Compound & Case & Functional & Remark & Result \\
\hline
OH-terminated α-cristobalite SiO2(101) (4.9 single silanols/nm²) & etch step (*CH2)2(*O)SiF + HF(g) + NH3(g) → (*CH2)(*O)SiF2 + *CH3 + NH3(g) (HF breaking the Si-C back bond, with NH3 as the proton's relay; CH2 in place of two of the site's O neighbours), 1.63 nm² slab cell & ωB97M-V//r2SCAN+rVV10 with a CCSD(T) cluster correction & not checked against measurements & E_rxn, isolated reactants to isolated products -0.99 eV; reaction energy with products still adsorbed, relative to the separated reactants -1.18 eV; product desorption energy 0.19 eV \\
hydroxylated monoclinic HfO2(-111), with 2.3 terminal OH and 2.3 bridging OH per nm² & band of the torsion of OH bonded to Hf (one mode per cell) at the reacting site before the step O-H* + ZrCl4 → O-ZrCl3* + HCl, 1.3 nm² cell & r2SCAN+rVV10 & not checked against measurements & absolute IR intensity A per cell (E-field perpendicular to the surface) 51 km/mol \\